r²SCAN+rVV10 predicts that the added Hf atom (originally bonded to 6 F) carrying 2 HCOO (the surface has 2 F fewer) on (100) HfF4 with one additional HfF4 unit (1.52 nm² supercell) has a Bader charge on Hf of 2.90 e, a total Bader charge of the ligands of -1.29 e, a Hf atom outward displacement of -0.05 Å, a shortest hafnium–surface bond length of 2.06 Å and a N_b(Hf–surface), remaining of 4.

r²SCAN+rVV10 predicts that a top Hf atom (originally bonded to 4 O and 3 Cl) carrying 3 OiPr (the surface has 3 Cl fewer) on chlorinated monoclinic HfO2(-111), with 9.2 Cl per nm² (1.31 nm² cell) (remark: includes the strain of a crowded layer) has a Bader charge on Hf of 2.63 e, a total Bader charge of the ligands of -1.83 e, a Hf atom outward displacement of 2.46 Å, a shortest hafnium–surface bond length of 2.10 Å and a N_b(Hf–surface), remaining of 3.

r²SCAN+rVV10 gives a top Hf atom (originally bonded to 6 F; already out on the surface, 6.3 Å from its lattice site) carrying 1 CF3COO (the surface has 1 F fewer) on m-HfO2(-111) fluorinated to 18.3 F per nm² (surface: rebuilt, cell area: 1.31 nm²) (remark: the surface has many rebuilt forms, and lower ones may exist; the surface is metastable, as it has a lower form) a Bader charge on Hf of 2.87 e, a total Bader charge of the ligands of -0.71 e, a Hf atom outward displacement of -0.37 Å, a shortest hafnium–surface bond length of 2.08 Å and a N_b(Hf–surface), remaining of 3.

r²SCAN+rVV10 predicts that a top Hf atom (originally bonded to 6 F) carrying 2 acac (the surface has 2 F fewer) on amorphous HfOF2 (1.39 nm² supercell) (remark: a state may be metastable; one site of one small amorphous model) has a Bader charge on Hf of 2.87 e, a total Bader charge of the ligands of -1.21 e, a Hf atom outward displacement of 0.18 Å, a shortest hafnium–surface bond length of 2.05 Å and a N_b(Hf–surface), remaining of 4.

r²SCAN+rVV10 gives the Hf_Mg defect in Mg3CdTe4 (P-43m) (ordered phase of the alloy) a Bader charge on Hf for defect charge state q = +2 of 1.86 e, a Bader charge on Hf for defect charge state q = +1 of 1.62 e and a Bader charge on Hf for defect charge state q = -1 of 1.49 e.